Calculated properties

Compound  Symmetry  System  Theory  Remark  Result  experiment
pyrite iridium dioxide  -  -  r2SCAN  -  formation energy -0.87 eV/atom  IrO2 (P42/mnm): formation enthalpy -250 kJ/mol, or -0.86 eV/atom
SrIn2S4  Fddd  F on S's site, site 32h at 0.0 0.09 0.5, in the growth that favours it most  r2SCAN+rVV10 with HSE06 band edges  -  formation energy with Fermi level at valence band top (charge +1) -0.36 eV; formation energy with Fermi level at valence band top (charge -1) 4.46 eV  -
C2H6CdO6  P21/c  (010) surface, ending in HO over O  r2SCAN+rVV10  -  surface energy 0.36 J/m2  -
AlAgTeSe  Cc  (010) surface, AgTe-terminated, with AlSe beneath  r2SCAN+rVV10  -  surface energy 0.46 J/m2  -
3R-molybdenum ditelluride  -  F at the Te position (F_Te), 3a site, fractional coordinates 0, 0, 0.25, growth limit where the defect forms most readily  r2SCAN+rVV10 with HSE06 band edges  -  formation energy with Fermi level in mid gap 1.73 eV  -
SnSbSe3  R3m  -  r2SCAN+rVV10  -  calculated band gap with spin-orbit coupling 0.00 eV  -
CsErCdTe3  Cmcm  N on Te's site, site 8f at 0 0.38 0.54  HSE06  4f levels left out  transition level above valence band (+1/-1) 0.40 eV; transition level below conduction band (+1/-1) 1.79 eV  -
baddeleyite-type hafnia  -  Lu-S pair (Lu_Hf–S_O)  HSE06  the host may rearrange around Lu_Hf–S_O(+5); Lu_Hf–S_O(+5) may not be converged; a level of Lu_Hf–S_O may be missing  transition level above valence band (+5/+3) 1.29 eV; transition level below conduction band (+5/+3) 4.40 eV  -